compound; space group; case; method; remark; result
triclinic C22H24S2; P-1; under 2 GPa; r2SCAN+rVV10; doubtful: the result may owe much to the strain of another method's geometry; hole mass (harmonic mean over directions) 2.263 m_e
NiCu3Al; I4mm; -; WC; -; density of states within about 0.2 eV of the Fermi level 0.441 states/eV per atom
triclinic SrCaPb4O10; P1; -; HSE06; -; theoretical band gap 1.54 eV
BaCaRuInO6; F-43m; on the lattice of BaCaRuAlO6; PBEsol; -; magnetic moment 0.30 μB per atom
cubic PuTl3; Pm-3m; (111) biaxial strain, ε = +1.5%; LDA; -; magnetic moment 0.00 μB per atom
monoclinic Ta4VW; C2/m; +0.75% shear, axes [010] and [001]; vdW-DF2; -; density of states within about 0.2 eV of the Fermi level 1.252 states/eV per atom
monoclinic ordered Sn0.5Ge0.1Si0.4; Cm; -; MACE-MPA-0 (machine-learned potential); without LO-TO splitting; highest zone-center phonon 302 cm⁻¹
trigonal BeZn5S4Te2; P3m1; -; PET-MAD-S 1.6 (machine-learned potential); -; "elastic constant C44 27.07 GPa; Poisson's ratio (Hill average) 0.286; longitudinal speed of sound in a polycrystal 4.832 km/s; transverse speed of sound in a polycrystal 2.643 km/s; elastic Debye temperature 315.6 K"